Simulation summary

Calculations on the reaction C4H10O3P* + H* → BuPO3H2 at a full inhibitor layer of butylphosphonic acid (bound by BuPO3H2 + OH* → PC4H10O3* + H2O; 0.7 per nm²) on methylated a-SiO₂ representing SiOCH, with surface densities of 2.8 nm⁻² for Si-CH₃ and 1.4 nm⁻² for OH (1.45 nm² cell) with r2SCAN+rVV10 (remark: this method missed its lab check on layers' densities and losses; a lower path may exist; one patch of a glass that a learned potential made; the products lie above the transition state; the saddle may be that of another motion; the slab may have a lower form) yield an Ea of 1.35 eV. With RPBE//r2SCAN+rVV10, we obtain for the reaction H* + H* → H2(g) (recombinative desorption) with one atom from each of two neighbouring top atoms that aren't dimerised (SiH-H and SiH-H) on Si(001) surface with a 2×1 surface unit cell and H termination (2.36 nm² cell) (remark: r2SCAN+rVV10 missed its lab check on barriers; a lower path may exist) an Ea of 2.55 eV and a reverse activation energy from the adsorbed products of 2.61 eV.